DFT results

r2SCAN meta-GGA gives Cl on the Al site at the Σ3 (112)[1-10] symmetric tilt grain boundary of CsCl-type NiAl (solute concentration per unit boundary area: 2.49 nm⁻²) a shortest chlorine-nickel distance of 2.31 Å, a shortest chlorine-aluminum distance of 2.48 Å, a q_Bader(Cl solute) of -0.83 e and a normal expansion relative to the clean grain boundary of 0.09 Å.

r2SCAN meta-GGA gives Cl on the Si site at the (101) twin boundary in MnP-type NiSi (solute concentration per unit boundary area: 1.98 nm⁻²) (remark: a lower structure may exist; the solute changed the boundary's structure) a shortest chlorine-nickel distance of 2.24 Å, a q_Bader(Cl solute) of -0.57 e and a normal expansion relative to the clean grain boundary of 0.12 Å.